DFT results

formula, space group, theory, volume [Å³ per atom]
Ba5Ga5Sn, P-6m2, PET-OMat-S (machine-learned potential), 32.0